| Formula | Symmetry | Case | Method | Remark | Result |
|---|---|---|---|---|---|
| LiSc2BiO6 | R3 | neutral bismuth vacancy, 40-site supercell | EV93 | - | calculated ε(lowest unoccupied) − ε(highest occupied) 0.428 eV |
| SnGeSi14 | R3m | neutral silicon vacancy (site 7 of 14), 48-site supercell | r2SCAN+rVV10 | - | calculated ε(lowest unoccupied) − ε(highest occupied) 0.000 eV |
| SrGaP | Pnma | phosphorus-site tellurium, 1/8 substitution | HSE06 | - | calculated ε(lowest unoccupied) − ε(highest occupied) 0.000 eV |
| sodium fluorotitanate | P-31m | fluorine-site sulfur, 1/18 substitution | optB88-vdW | - | calculated ε(lowest unoccupied) − ε(highest occupied) 0.528 eV |
| TiSn2PtSe8 | P3m1 | neutral oxygen interstitial, 36-site supercell | BEEF-vdW | - | calculated ε(lowest unoccupied) − ε(highest occupied) 0.000 eV |
| VTe4 | - | Mn substituting for V in a sheet, 1 in 4 | HISS | doubtful: the moment doesn't fit the electron count, so bands are partly filled on this k-mesh | calculated ε(lowest unoccupied) − ε(highest occupied) 0.000 eV; net magnetic moment of the simulation cell (spin only) 7 Bohr magnetons; maximum local spin moment 4.588 Bohr magnetons |
| Cs6Na2Pb7Sb | P1 | far configuration | PBEsol | - | calculated ε(lowest unoccupied) − ε(highest occupied) 0.000 eV |
| SnGe3Si3 | R3m | - | r2SCAN | - | calculated ε(lowest unoccupied) − ε(highest occupied) 0.017 eV |